First-principles data

UNbB₄ (P6/mmm)
functional: r2SCAN meta-GGA
interband ε2 at 0.5 eV: 89
interband ε2 at 0.75 eV: 61
interband ε2 at 1 eV: 50
interband ε2 at 1.25 eV: 37
interband ε2 at 1.5 eV: 32
interband ε2 at 2 eV: 27

Zr₃Se₄ (Cmmm)
functional: r2SCAN meta-GGA
interband ε2 at 0.5 eV: 23
interband ε2 at 0.75 eV: 20
interband ε2 at 1 eV: 38
interband ε2 at 1.25 eV: 17
interband ε2 at 1.5 eV: 8.8
interband ε2 at 2 eV: 4.0